Simulation summary

diffusion of magnesium along the Σ3 (111)[11̄0] symmetrical tilt grain boundary in face-centered cubic aluminum was studied in RPBE (remark: the same calculation in r2SCAN missed its lab check), where its migration energy of the Mg–vacancy pair on Al sites along [11̄0] equals 0.56 eV and its migration energy of the Mg–vacancy pair on Al sites along [112̄] equals 0.56 eV.